Crystal  System  Functional  Remark  Electric quadrupole coupling constant C_Q of the O-17 nucleus [MHz]
amorphous InGaZnO4  O atom (bonded to 1 In and 2 Ga; 2.37 Å from the defect) at an O vacancy holding two H (charge +2; as one H on metal and a hydroxyl; the missing O was bonded to 2 In and 1 Ga; nearest metals Ga at 1.8 Å, In at 2.1 Å, In at 3.0 Å, Ga at 3.7 Å and Ga at 3.7 Å)  LAK on r2SCAN geometries  such values missed their lab check; a learned potential made the glass  5.44